Simulation summary

ScInSb$_2$Se$_6$ (R3m) was studied in r2SCAN+rVV10, where its electron effective mass equals 0.48 m_e.
Cs$_2$SnBrI$_3$ (Immm) was studied in r2SCAN+D3(BJ)-ATM, where its electron effective mass equals 0.14 m_e.
NaYRuH$_6$ (F$\bar{4}$3m) was studied in r²SCAN, where its electron effective mass equals 0.66 m_e.
Within vdW-DF2, AuBS$_2$ (I$\bar{4}$2d) is found to have an electron effective mass of 0.18 m_e.
Ca$_2$GeI$_6$ (R$\bar{3}$m) was studied in r2SCAN+D3(BJ), where its electron effective mass equals 0.38 m_e.
Within r²SCAN, KBC (P$\bar{6}$m2) is found to have an electron effective mass of 0.21 m_e.
CsKAg$_2$O$_4$ (C2) was studied in r²SCAN (remark: doubtful), where its electron effective mass equals 1.85 m_e.
Within r²SCAN, FrRbAg$_2$Te$_2$ (P$\bar{3}$m1) is found to have an electron effective mass of 0.10 m_e.
Within r²SCAN, Al$_4$SnSiTe$_2$ (I$\bar{4}$) (remark: doubtful) is found to have an electron effective mass of 0.36 m_e.
In$_3$AsS$_3$ (Cm) was studied in PBEsol (remark: doubtful: the gap is so narrow that the bands may be inverted), where its electron effective mass equals 0.09 m_e.
NaRbBi$_2$O$_4$ (C2) was studied in r2SCAN+D3(BJ)-ATM, where its electron effective mass equals 0.59 m_e.
Within LDA, Li$_3$TaS$_4$ (P$\bar{4}$3m) (remark: doubtful) is found to have an electron effective mass of 1.22 m_e.
Within HSE06, Hg2MgSTe2 (Cm) is found to have an electron effective mass of 0.09 m_e.
Within PBEsol, ScGaCu$_2$O$_4$ (P$\bar{3}$m1) ((1+1) SL) is found to have an electron effective mass of 0.47 m_e.
Zn$_6$Te$_5$O (P31m) was studied in r²SCAN, where its electron effective mass equals 0.11 m_e.
Cs2ThBr2Cl3I (Fmm2) was studied in PBEsol (remark: doubtful: two programs disagree under PBEsol), where its electron effective mass equals 2.08 m_e.